- delta3-MoN, Sn incorporated on the Mo sublattice (Sn_Mo) (site 2 of 2), 1 in 16: r2SCAN+rVV10 substitution energy E_sub 4.9 eV
- trigonal Al3CuNi (space group P3m1), Fe incorporated on the Ni sublattice (Fe_Ni) (site 3 of 3), 1 in 9: MACE-MPA-0 (machine-learned potential) substitution energy E_sub 0.5 eV
- tetragonal GaHf2Sb3 (space group P-4m2), Pb incorporated on the Ga sublattice (Pb_Ga), 1 in 4: PET-OMAD-S (machine-learned potential) substitution energy E_sub 1.3 eV
- tetragonal ordered Mg0.5Zn0.5O (space group P-4m2), Ag incorporated on the Mg sublattice (Ag_Mg), 1 in 8: PET-OMat-S (machine-learned potential) substitution energy E_sub 6.1 eV
- monoclinic HfN6Nb4Ta (space group Pm), O incorporated on the N sublattice (O_N) (next to 1 Hf, 3 Nb and 2 Ta), 1 in 12: r2SCAN meta-GGA substitution energy E_sub -1.0 eV
- Zn2SnGeN4 (space group Pc), Ga substituting for Ge, 1 in 4: PET-OMat-S+D3(BJ) (machine-learned potential) substitution energy E_sub 0.6 eV
- MoSSe (space group Pm), I substituting for Se (site 2 of 4), 1 in 8: PET-OMat-S+D3(BJ) (machine-learned potential) substitution energy E_sub 0.8 eV
- CuBiOTe (space group P4/nmm), Ni substituting for Cu, 1 in 8: GGA-PBE substitution energy E_sub 0.3 eV